r2SCAN gives orthorhombic AlCu4Lu (Cmmm) a n(Lu 5d) per atom summed over filled states of 2.3, an occupied Lu 5d band center relative to the Fermi level of -2.68 eV, a n(Lu 4f) per atom summed over filled states of 14, an occupied Lu 4f band center relative to the Fermi level of -5.02 eV, a n(Cu 3d) per atom summed over filled states of 9.7 and an occupied Cu 3d band center relative to the Fermi level of -3.35 eV.
r2SCAN+rVV10 gives monoclinic AuCrTe4 (P2/m) a n(Au 5d) per atom summed over filled states of 9.5, an occupied Au 5d band center relative to the Fermi level of -5.28 eV, a n(Cr 3d) per atom summed over filled states of 4.9, an occupied Cr 3d band center relative to the Fermi level of -2.55 eV, a n(Te 5s) per atom summed over filled states of 1.9 and an occupied Te 5s band center relative to the Fermi level of -11.74 eV.
r2SCAN+U predicts that monoclinic NaO5UV (C2/c) has a n(O 2p) per atom summed over filled states of 4.7 and a normalized first moment of the occupied O 2p projected density of states about the VBM of -4.37 eV.
r2SCAN gives tetragonal As3Ir4La2Zn (P-4m2) a n(Zn 3d) per atom summed over filled states of 9.9, an occupied Zn 3d band center relative to the Fermi level of -7.65 eV, a n(As 4s) per atom summed over filled states of 1.5, an occupied As 4s band center relative to the Fermi level of -12.49 eV, a n(As 4p) per atom summed over filled states of 3.5 and an occupied As 4p band center relative to the Fermi level of -5.03 eV.
r2SCAN gives CaZnGa (P63/mmc) a n(Zn 3d) per atom summed over filled states of 10, an occupied Zn 3d band center relative to the Fermi level of -7.32 eV, a n(Ga 4s) per atom summed over filled states of 1.6, an occupied Ga 4s band center relative to the Fermi level of -6.21 eV, a n(Ga 4p) per atom summed over filled states of 3.4 and an occupied Ga 4p band center relative to the Fermi level of -1.82 eV.
r2SCAN predicts that Y2PtSn2 (C2/m) has a n(Sn 5p) per atom summed over filled states of 3.0 and an occupied Sn 5p band center relative to the Fermi level of -2.97 eV.
r2SCAN gives orthorhombic B7MoSc3 (Cmcm) a n(Sc 3d) per atom summed over filled states of 1.8, an occupied Sc 3d band center relative to the Fermi level of -2.63 eV, a n(Mo 4d) per atom summed over filled states of 5.0, an occupied Mo 4d band center relative to the Fermi level of -3.75 eV, a n(B 2p) per atom summed over filled states of 2.5 and an occupied B 2p band center relative to the Fermi level of -4.11 eV.
r2SCAN+U+rVV10 gives TlHg2MnCl8 (P-1) a n(Tl 6s) per atom summed over filled states of 2.0, a normalized first moment of the occupied Tl 6s projected density of states about the VBM of -2.80 eV, a n(Tl 6p) per atom summed over filled states of 0.7, a n(Hg 5d) per atom summed over filled states of 10, a normalized first moment of the occupied Hg 5d projected density of states about the VBM of -5.36 eV and a n(Mn 3d) per atom summed over filled states of 5.1.
r2SCAN gives Ba2BiGaO6 (Fm-3m) a n(Ba 5p) per atom summed over filled states of 5.9, an occupied Ba 5p band center relative to the Fermi level of -10.16 eV, a n(Bi 6s) per atom summed over filled states of 1.0, an occupied Bi 6s band center relative to the Fermi level of -8.93 eV, a n(Bi 6p) per atom summed over filled states of 1.2 and an occupied Bi 6p band center relative to the Fermi level of -4.10 eV.
r2SCAN gives MgNi2Si (P63/mmc) a n(Ni 3d) per atom summed over filled states of 9.0, an occupied Ni 3d band center relative to the Fermi level of -2.09 eV, a n(Si 3p) per atom summed over filled states of 3.3 and an occupied Si 3p band center relative to the Fermi level of -4.08 eV.
r2SCAN predicts that tetragonal AlPt4Sc3 (P4/mmm) has a n(Sc 3d) per atom summed over filled states of 1.8, an occupied Sc 3d band center relative to the Fermi level of -3.07 eV, a n(Pt 5d) per atom summed over filled states of 9.0, an occupied Pt 5d band center relative to the Fermi level of -3.88 eV, a n(Al 3p) per atom summed over filled states of 2.3 and an occupied Al 3p band center relative to the Fermi level of -4.75 eV.
r2SCAN gives orthorhombic NiAsS (nickel arsenic sulfide) (Pmn2_1) a n(Ni 3d) per atom summed over filled states of 8.7, an occupied Ni 3d band center relative to the Fermi level of -2.86 eV, a n(As 4s) per atom summed over filled states of 1.8, an occupied As 4s band center relative to the Fermi level of -11.40 eV, a n(As 4p) per atom summed over filled states of 3.3 and an occupied As 4p band center relative to the Fermi level of -4.35 eV.
r2SCAN+rVV10 predicts that Au4I3Cl (Cmm2) has a n(Au 5d) per atom summed over filled states of 9.7, a normalized first moment of the occupied Au 5d projected density of states about the VBM of -3.62 eV, a n(I 5p) per atom summed over filled states of 5.2, a normalized first moment of the occupied I 5p projected density of states about the VBM of -3.10 eV, a n(Cl 3p) per atom summed over filled states of 5.4 and a normalized first moment of the occupied Cl 3p projected density of states about the VBM of -4.44 eV.
r2SCAN predicts that monoclinic As3CaSrZn2 (C2/m) has a n(Zn 3d) per atom summed over filled states of 10, a normalized first moment of the occupied Zn 3d projected density of states about the VBM of -7.56 eV, a n(As 4s) per atom summed over filled states of 1.8, a normalized first moment of the occupied As 4s projected density of states about the VBM of -10.96 eV, a n(As 4p) per atom summed over filled states of 4.7 and a normalized first moment of the occupied As 4p projected density of states about the VBM of -2.70 eV.
r2SCAN predicts that orthorhombic FeRu5Ti6 (Immm) has a n(Ti 3d) per atom summed over filled states of 2.8, an occupied Ti 3d band center relative to the Fermi level of -2.72 eV, a n(Fe 3d) per atom summed over filled states of 7.0, an occupied Fe 3d band center relative to the Fermi level of -1.92 eV, a n(Ru 4d) per atom summed over filled states of 7.4 and an occupied Ru 4d band center relative to the Fermi level of -3.11 eV.
r2SCAN+rVV10 predicts that TeSeF (P-1) has a n(Te 5s) per atom summed over filled states of 1.9, an occupied Te 5s band center relative to the Fermi level of -11.54 eV, a n(Te 5p) per atom summed over filled states of 2.9, an occupied Te 5p band center relative to the Fermi level of -4.38 eV, a n(Se 4p) per atom summed over filled states of 4.2 and an occupied Se 4p band center relative to the Fermi level of -3.09 eV.
r2SCAN gives Y4ZnSeS2 (P2/m) a n(S 3p) per atom summed over filled states of 4.7 and an occupied S 3p band center relative to the Fermi level of -5.11 eV.
r2SCAN+rVV10 predicts that orthorhombic BrGaTe (Cmc2_1) has a n(Ga 4s) per atom summed over filled states of 1.1, a normalized first moment of the occupied Ga 4s projected density of states about the VBM of -6.53 eV, a n(Ga 4p) per atom summed over filled states of 1.8, a n(Te 5s) per atom summed over filled states of 1.7, a normalized first moment of the occupied Te 5s projected density of states about the VBM of -10.46 eV and a n(Te 5p) per atom summed over filled states of 4.1.
r2SCAN+U gives triclinic Be2F8PuTl (P-1) a n(Tl 6s) per atom summed over filled states of 1.8, a normalized first moment of the occupied Tl 6s projected density of states about the VBM of -3.34 eV, a n(Tl 6p) per atom summed over filled states of 0.3, a normalized first moment of the occupied Tl 6p projected density of states about the VBM of -4.65 eV, a n(Pu 6d) per atom summed over filled states of 0.9 and a normalized first moment of the occupied Pu 6d projected density of states about the VBM of -6.24 eV.
r2SCAN gives tetragonal GaGeRe (I4mm) a n(Ge 4s) per atom summed over filled states of 1.2, a normalized first moment of the occupied Ge 4s projected density of states about the VBM of -9.25 eV, a n(Ge 4p) per atom summed over filled states of 2.6 and a normalized first moment of the occupied Ge 4p projected density of states about the VBM of -4.75 eV.
r2SCAN predicts that La2Ni8RhAl (Cmmm) has a n(Rh 4d) per atom summed over filled states of 8.4, an occupied Rh 4d band center relative to the Fermi level of -2.61 eV, a n(Al 3p) per atom summed over filled states of 2.4 and an occupied Al 3p band center relative to the Fermi level of -3.32 eV.
r2SCAN gives rhombohedral Ag2F3 (R-3c) a n(Ag 4d) per atom summed over filled states of 9.6, an occupied Ag 4d band center relative to the Fermi level of -1.97 eV, a n(F 2p) per atom summed over filled states of 5.7 and an occupied F 2p band center relative to the Fermi level of -3.99 eV.
r2SCAN+rVV10 predicts that CsRbTl2I8 (I-4) has a n(Cs 5p) per atom summed over filled states of 6.0, a normalized first moment of the occupied Cs 5p projected density of states about the VBM of -7.14 eV, a n(Rb 4p) per atom summed over filled states of 6.0, a normalized first moment of the occupied Rb 4p projected density of states about the VBM of -9.90 eV, a n(Tl 6s) per atom summed over filled states of 1.3 and a normalized first moment of the occupied Tl 6s projected density of states about the VBM of -6.00 eV.
r2SCAN predicts that tetragonal Al3Pt12Ta (P4/mmm) has a n(Ta 5d) per atom summed over filled states of 3.8, an occupied Ta 5d band center relative to the Fermi level of -4.26 eV, a n(Pt 5d) per atom summed over filled states of 8.9, an occupied Pt 5d band center relative to the Fermi level of -3.77 eV, a n(Al 3p) per atom summed over filled states of 2.1 and an occupied Al 3p band center relative to the Fermi level of -5.04 eV.
r2SCAN predicts that trigonal Ba3Ge4In2Zn2 (P-3m1) has a n(In 5p) per atom summed over filled states of 1.9, an occupied In 5p band center relative to the Fermi level of -4.15 eV, a n(Ge 4s) per atom summed over filled states of 1.6, an occupied Ge 4s band center relative to the Fermi level of -8.14 eV, a n(Ge 4p) per atom summed over filled states of 3.8 and an occupied Ge 4p band center relative to the Fermi level of -2.10 eV.
r2SCAN gives W4Ir5Ga (P4/mmm) a n(Ga 4p) per atom summed over filled states of 2.3 and an occupied Ga 4p band center relative to the Fermi level of -5.33 eV.
r2SCAN predicts that monoclinic BiPd8Zn2 (C2/m) has a n(Bi 6p) per atom summed over filled states of 3.1 and an occupied Bi 6p band center relative to the Fermi level of -4.33 eV.
r2SCAN gives monoclinic Ga3LaZn3 (P2_1/m) a n(Ga 4s) per atom summed over filled states of 1.3, an occupied Ga 4s band center relative to the Fermi level of -6.54 eV, a n(Ga 4p) per atom summed over filled states of 2.6 and an occupied Ga 4p band center relative to the Fermi level of -3.14 eV.
r2SCAN+rVV10 gives monoclinic Rb2S6SnY2 (C2/m) a n(S 3p) per atom summed over filled states of 4.9 and a normalized first moment of the occupied S 3p projected density of states about the VBM of -1.37 eV.
r2SCAN gives orthorhombic LaP2Rh5 (Immm) a n(La 5d) per atom summed over filled states of 2.1, an occupied La 5d band center relative to the Fermi level of -2.89 eV, a n(La 4f) per atom summed over filled states of 0.2, an occupied La 4f band center relative to the Fermi level of -1.81 eV, a n(Rh 4d) per atom summed over filled states of 8.2 and an occupied Rh 4d band center relative to the Fermi level of -2.75 eV.
r2SCAN gives La5Ag4Zn (P4/mmm) a n(Zn 3d) per atom summed over filled states of 9.9 and an occupied Zn 3d band center relative to the Fermi level of -7.15 eV.
r2SCAN predicts that tetragonal Al9HfSc2 (P4/mmm) has a n(Sc 3d) per atom summed over filled states of 2.2, an occupied Sc 3d band center relative to the Fermi level of -2.19 eV, a n(Hf 5d) per atom summed over filled states of 3.6, an occupied Hf 5d band center relative to the Fermi level of -2.86 eV, a n(Al 3p) per atom summed over filled states of 2.2 and an occupied Al 3p band center relative to the Fermi level of -3.86 eV.